Simulation summary

*Si2H6 → *SiH3SiH2 + *H on Ru(10-15) predosed with oxygen to 8.9 atoms nm⁻², supercell area of 1.35 nm² by RPBE//rev-vdW-DF2 (remark: the search may have missed a lower arrangement of the layer; the barrier may be too low, as DFT didn't follow the whole path; the top lies below the separated reactants or products) -> apparent activation energy relative to the gas-phase reactant -0.09 eV
elementary step MoO2Br2* → MoO2Br* + Br* on NH-covered Mo(321) with 12.6 preadsorbed NH per nm², supercell area of 1.11 nm² by optB88-vdW//rev-vdW-DF2 (remark: the same calculation in rev-vdW-DF2 missed its lab check on clean surfaces' barriers) -> apparent activation energy relative to the gas-phase reactant -3.58 eV